Calculated properties

monoclinic Fe₄Ni(1 0 0) (C2/m), 5.7 Å thick by GGA-PBE (remark: doubtful: it includes the strain energy of another functional's geometry) -> specific surface energy 2.71 J m-2
cubic CsO₄Cl, neutral V_{Cs} center, 24-atom supercell, elemental reference states by PBE+D3(BJ) (remark: doubtful: it includes the strain energy of another functional's geometry) -> formation energy 6.17 eV
WIrO4 (Cmmm), (100) surface, 6.6 Å film by GGA-PBE -> WF 5.70 eV
tetragonal TaTe₄(1 0 0) (P4/mcc), 6.6 Å thick by r²SCAN -> mean nearest-neighbour (NN) spacing 2.857 angstrom, distance between the top and bottom atomic planes of the slab 4.326 angstrom, shortest nearest-neighbor distance 2.838 angstrom